Calculated properties

* WTe5 [Cmcm, no. 63], (043) slab: r²SCAN+rVV10 specific surface energy 0.19 J m-2
* Zn3Ru8Te19 [Cmc21]: Meep, on r²SCAN+rVV10 with the gap of HSE06 wire-grid PER at 365 nm 52.5 dB, wire-grid polarizer transmittance at 365 nm 56 %
* sodalite-type Mg4P6N12S, (100) slab: DFT (r2SCAN) IP 5.02 eV
* SnInNa [P6_3mc, no. 186]: DFT (r2SCAN) calculated bandgap energy 0.00 eV
* In2MgP4 [I-42d, no. 122]: r²SCAN+rVV10 atomic volume 24.2 Å3/atom
* YLa2Ca [R-3m, no. 166]: DFT (r2SCAN) formation energy from the elements 0.04 eV per atom
* MnPbO3 [P6_3mc, no. 186], double counting: following, bands: pbesol, kelvin: 600, wavelength: 633: PBEsol+DMFT at 600 K with no U on the anions PM-state gap in the DMFT optical-response calculation 1.2 eV, DMFT reflectance at 633 nm 31 %, DMFT-calculated linear absorption coefficient for 633 nm light 9.8 per μm, E(α = 5 μm⁻¹) in DMFT (insulator) 1.6 eV, DMFT solar absorptance of an insulating film 200 nm thick 57 %
* BiPbK [Pnma, no. 62]: r²SCAN+rVV10 atomic volume 39.2 Å3/atom
* AlRh4Mg3 [R-3m, no. 166]: DFT (r2SCAN) net spin moment 0.00 μ_B/atom
* Cs2BiVO6 [P2_12_12_1, no. 19]: Boltzmann equation in r²SCAN r2SCAN BTE mode-averaged phonon linewidth normalized by frequency at 300 K 10.90 %
* Ac2Te3S2 [Cmmm, no. 65], (010) slab: DFT (r2SCAN) specific surface energy 0.05 J m-2
* zinc-blende GeSi [F-43m], temperature: 300: r²SCAN+rVV10 LTC in the direction of easiest heat flow at 300 K from the phonon Boltzmann equation at the r2SCAN level 136.47 W m⁻¹ K⁻¹, direction-averaged phonon thermal conductivity of the isotopically pure crystal at 300 K from the Boltzmann transport equation with r2SCAN 203.34 W m⁻¹ K⁻¹, r2SCAN BTE 4ph share of heat-carrying phonon scattering at T = 300 K 12.0 %, Λ at κ_cum/κL = 0.5 (r2SCAN phonon BTE, 300 K) 848.6 nm, aa component of the lattice thermal conductivity tensor at 300 K (BTE with r2SCAN force constants) 136.47 W m⁻¹ K⁻¹, κ_lat,b (300 K, BTE, r2SCAN) 136.47 W m⁻¹ K⁻¹
* NiCl2O6 [P2_1/c, no. 14]: Boltzmann equation in the hybrid HSE06 (remark: without scattering by spins) anisotropy factor κ_lat(max)/κ_lat(min) at T = 300 K from the BTE with the HSE06 hybrid functional 2.05, smallest eigenvalue of κ_lat (HSE06, phonon BTE, T = 300 K) 1.34 W m⁻¹ K⁻¹, Tr(κph)/3 at 300 K at the HSE06 level 2 W m⁻¹ K⁻¹
* Ir3AgO8 [Cmmm, no. 65]: DFT (r2SCAN) net spin moment 0.00 μ_B/atom
* ScMgAl2 [P3m1]: DFT (r2SCAN) r2SCAN resistivity of a square wire of width 8 nm at 300 K, including any spin-orbit correction 48.3 uOhm cm, Drude relaxation time at 300 K (r2SCAN, with any spin-orbit correction) 12.3 fs, Ziman resistivity ρe-ph at T = 77 K (r²SCAN plus SOC correction, if any) 4.73 uOhm cm, r2SCAN plasma energy including any spin-orbit correction 3.22 eV, relative increase in electron-phonon resistivity with temperature at 300 K in r²SCAN (spin-orbit correction included, if any) 0.379 % per K, ratio of worst-direction to best-direction resistivity in r2SCAN, after any SOC correction 2.12
* Ta4CrC4 [I4/m]: DFT (r2SCAN) atomic volume 12.0 Å3/atom
* Ti4Mg3N7 [C2/m, no. 12]: DFT (r2SCAN) density 4.45 g/cm^3, E_coh 5.72 eV per atom, D(EF) 0.162 per eV per atom
* Ra3PbO [R-3], (2-1-13) surface: DFT (r2SCAN) (remark: perhaps lowered by a distortion) specific surface energy 0.12 J m-2
* Cu2Sr2O5 [Pnma, no. 62]: r²SCAN+U modulus of rigidity 29 GPa, E 78 GPa
* NaSc(TeO3)2 [R3]: HSE06+D3 formation energy from the elements -1.85 eV per atom
* CdMgSb4 [F222, no. 22], temperature: 600, bands: hse06, carriers: holes, doping: 19: perturbation theory (r²SCAN) electronic contribution to the dielectric constant as entered in AMSET 15.6
* Al3AsS3 [Cm, no. 8]: r²SCAN+rVV10 density 2.70 g/cm^3, E_coh 4.39 eV per atom
* ZrNbC2 [P-3m1], spin-orbit: if heavy: r²SCAN with the coupling to phonons r2SCAN electronic specific heat coefficient γ, including any spin-orbit correction 3.91 mJ/(mol K²)
* FeWSi [F-43m, no. 216]: r²SCAN+rVV10 modulus of rigidity 138 GPa, E 351 GPa